First-principles data

InGaZnO4 (amorphous, low density, 4.75 g/cm³), O atom (neighbours Zn at 1.84 Å (which has 3 O), Zn at 1.85 Å (4 O), Zn at 1.96 Å (4 O)), quenched sample no. 6, free of defects, convolved with a 1 eV broadening function, energies calibrated on the observed peak of ZnO / LAK with a full core hole on r2SCAN geometries (remark: such values missed their lab check; a learned potential made the glass) / onset of the O K-edge absorption (where the cross-section reaches 0.25 Mb) 531.45 eV / centroid of the O K-edge absorption (over 528 to 548 eV) 538.59 eV / peak energy of the O K-edge absorption (1st of 2 peaks) 533.5 eV / peak energy of the O K-edge absorption (2nd of 2 peaks) 539.1 eV